DD-PBE0 on r2SCAN geometries gives an extra Zn atom in amorphous Al2O3 (mean over cells' lowest sites) (remark: not checked against measurements; a learned potential made the glass) a (0/2+) defect level above the top of the valence band of 4.90 eV.
scalar-relativistic r2SCAN gives a pair of neutral Zr and Pb atoms in vacuum (state: lowest found, energy reference: free atoms) (remark: not checked against measurements; r2SCAN's free Zr atom has a configuration that isn't the lowest in CCSD(T); lacks spin-orbit coupling, which matters here) an interaction energy at a separation of 1.8 Å of 11.16 eV, an interaction energy at a separation of 2 Å of 4.025 eV, an interaction energy at a separation of 2.2 Å of 0.513 eV, an interaction energy at a separation of 2.4 Å of -1.063 eV and an interaction energy at a separation of 2.6 Å of -1.839 eV.
detailed balance with unit sticking on optB88-vdW//rev-vdW-DF2 gives AlCpCl2 adsorbed on Al-terminated γ-TiAl(110) (remark: the same calculation in rev-vdW-DF2 missed its lab check on binding energies) a log10(k_des/s⁻¹) at 200 °C of -3.7, a log10(k_des/s⁻¹) at 300 °C of 0.0 and a log10(k_des/s⁻¹) at 400 °C of 2.5.
HSE06//r2SCAN+rVV10 predicts that the removal of one surface atom as H2O(g) on HBr/SiO2(0001) (α-quartz, 4.9 molecules nm⁻² adsorbed on the clean siloxane-bridged surface) (surface area of 1.44 nm² per cell) (remark: not checked against measurements; a rebuilt layer, which a real surface needn't reach; an upper bound) has an energy required for removal at the least strongly held site found, any ligands being taken from the surface of 0.71 eV.
TASK on r2SCAN+rVV10 geometries predicts that V-doped 2H-WSe2 (P63/mmc) with 2% of W sites substituted (3.2×10²⁰ cm⁻³) (layered bulk, periodic dopants (q = 0), undoped r2SCAN+rVV10 cell, w/o SOC) (remark: not checked against measurements) has an impurity scattering potential for holes (rms matrix element times cell volume) at q = 1.16 Å⁻¹ and 0.22 eV from the valence band edge of 26 eV Å³.
transition-state theory on rev-vdW-DF2//r2SCAN+rVV10 predicts that the reaction Ru(tmm)(CO)3 → Ru(tmm)(CO)2* + CO (Ru(tmm)(CO)3 = tricarbonyl(trimethylenemethane)ruthenium) at a full inhibitor layer of ethanol (bound by EtOH + OH* → C2H5O* + H2O; 4.1 per nm²), less one molecule per cell, on a-TiO2 with a surface OH coverage of 4.1 per nm² (1.46 nm² slab cell, gas phase at 10 Pa) (remark: not checked against measurements; an unconfirmed saddle; one patch of a glass that a learned potential made; with estimated vibrations) has a log10 of the rate constant from the adsorbed state in s⁻¹ at 250 °C of -3.7.
HSE06 gives an adatom of Pd on free-standing monolayer 1T-SnS2 (remark: a hybrid suits the metal reservoir poorly; not checked against measurements) an E_form (neutral, fcc Pd reference) of 0.32 eV.
r2SCAN+rVV10//rev-vdW-DF2 predicts that CH3OH(ads) → CH2OH(ads) + H(ads) on Mo(110) at a PhEt precoverage of 1.7 nm⁻² (1.75 nm² cell, PhEt: ethylbenzene) (remark: the same calculation in rev-vdW-DF2 missed its lab check on clean surfaces' barriers; the search may have missed a lower arrangement of the layer; the clean surface's cell may differ in width) has a ΔETS relative to the clean surface (gas-phase reference for both) of 0.17 eV.